Within r2SCAN+D3(BJ), PdSe6I2 (P-1) is found to have a calculated smallest direct gap of 0.765 eV. The (311) surface of L12 Pt3In (Pm-3m) (6.0 Å film) was studied in DFT-HSE06, where its work function equals 4.89 eV. Within DFT-PBEsol, Co_Ni (next to 4 Fe, 4 Ni and 4 Pt) in Fe3Pt2Pd2Ni3 (P4mm) (x_Co = 16.7%) is found to have a lattice constant a of 2.656 Å, a lattice constant c of 17.88 Å, a mean distance from the doped site to its 12 nearest neighbours of 2.577 Å and a change in volume per atom of 0.078 %. Al_Ir in Cs2IrCl4Br2 (I4/mmm) (1 of 4 replaced) was studied in DFT-r2SCAN, where its density of states within about 0.4 eV of the Fermi level equals 0.571 states/eV per atom, its spin polarisation near the Fermi level equals -47.00 %, its net spin moment of the cell equals 3.992 μB and its largest spin moment on one atom equals 0.715 μB. Within r2SCAN+rVV10, the (100) surface of La2Ni3Si2 (C2/m) (9.5 Å film) is found to have a density of states within about 0.2 eV of the Fermi level of 0.662 states/eV per atom. Within DFT-PBEsol, Mn_Ti in TiNb6Ga (Amm2) (1 of 4 replaced) is found to have a substitution energy of 0.54 eV. Within DFT-PBEsol, the (110) face of TiPtAu (I4mm) (9.4 Å thick film) is found to have a density of states within about 0.2 eV of the Fermi level of 0.552 states/eV per atom. Within DFT-HSE06, Sn2Ge8SeS5Te4 (Amm2) (remark: doubtful: it includes the strain energy of another functional's geometry) is found to have an energy of mixing from SnGe4Se3Te2 and SnGe4S3Te2 in the I4mm structure of 0.369 meV/atom.